rhombohedral Mg12In6Al (space group #148); DFT-r2SCAN; shear modulus 10.7 GPa; Young's modulus 29.6 GPa; Poisson ratio 0.38; density 3.75 g/cm³; hydrostatic bulk modulus 40.3 GPa; universal anisotropy index 3.9
cubic Sc4CoGa12 (space group #229); DFT-r2SCAN; shear modulus 57.6 GPa; Young's modulus 144 GPa; Poisson ratio 0.25; density 6.39 g/cm³; hydrostatic bulk modulus 96.0 GPa; universal anisotropy index 0.03